Computed values

La2FeAl4Ge2 [I4/mmm]; r²SCAN; bulk elastic modulus 77 GPa
Ca2Pd4Ga3Ge [P-4m2]; r²SCAN; bulk elastic modulus 78 GPa
Er6Zn23 [Fm-3m]; r²SCAN; bulk elastic modulus 89 GPa
K4Be3O5 [C2/c]; r²SCAN; bulk elastic modulus 52 GPa
scandium oxide fluoride [P2_1/c]; r²SCAN; bulk elastic modulus 67 GPa
Zr3Ir2AuZn3 [P-62m]; r²SCAN; bulk elastic modulus 156 GPa
Ca3FeAlSi3O12 [Ia-3]; r2SCAN+U; bulk elastic modulus 163 GPa
Ti3Ni4Ga2 [P-3m1]; r²SCAN; bulk elastic modulus 169 GPa
ZnGaAlTe4 [I-4]; r2SCAN+rVV10; bulk elastic modulus 38 GPa
CuMg14NiO16 [P4/mmm]; r2SCAN+U; bulk elastic modulus 170 GPa
Ca6BiO8 [Fm-3m]; r²SCAN; bulk elastic modulus 100 GPa
Y6Ru5Au [Immm]; r²SCAN; bulk elastic modulus 115 GPa
Ba2HfS4 [P21/m]; r2SCAN+rVV10; bulk elastic modulus 32 GPa
C3H9SBr [P2_1/m]; r2SCAN+rVV10; bulk elastic modulus 12 GPa
SrPdSi3 [I4mm]; r²SCAN; bulk elastic modulus 93 GPa
TiRhIn5 [P4/mmm]; r²SCAN; bulk elastic modulus 88 GPa